Computed values

According to HISS, a sheet of ordered Zr$_{0.25}$Ti$_{0.75}$Se$_2$ has an EA of 5.2 eV.

At the MGGAC level, Se substituting for P (3-fold site) in VNiP (P-62m) (1 in 9) shows a DOS within ~0.4 eV of E$_F$ of 0.852 states/eV per atom.